Within PBEsol, Nb3Co5Ni3 in Cm is found to have a calculated bandgap of 0.00 eV.

Within PBE, the (100) surface of Re3Ir in No. 139 (5.8 Å film) is found to have a DOS within ~0.2 eV of EF of 1.316 states/eV per atom.

As3PNb4O16 in No. 1 was studied in LDA (remark: doubtful: it includes the strain energy of another functional's geometry), where its ΔE_mix vs. Pna21 AsNbO4 and Pna21 PNbO4 equals -2.227 meV per atom.

Sr2CaO3 in No. 164 (under -2.4% of biaxial strain in the (0001) plane ({111} on the underlying cubic axes)) was studied in r2SCAN0, where its calculated widest gap in the density of states around EF equals 5.891 eV and its calculated HOMO-LUMO energy gap ΔEHL equals 5.891 eV.

Within LDA, the (101) surface of ZnIn2 in No. 140 (8.6 Å film) is found to have a DOS within ~0.2 eV of EF of 0.479 states/eV per atom.

Within LDA, the (100) surface of ZrTiSi2 in No. 31 (3.7 Å film) (remark: doubtful: it includes the strain energy of another functional's geometry) is found to have a surface energy of 2.25 J/m².

Within PBEsol, a neutral Bi-on-Mg antisite in CaMg2Bi2 in No. 164 (30-atom cell, from the pure elements) is found to have a formation energy E_f of 1.95 eV.

Within r2SCAN, the (10-10) surface of HfTa2O6 in P-3m1 (6.3 Å film) is found to have an ionization potential of 4.99 eV.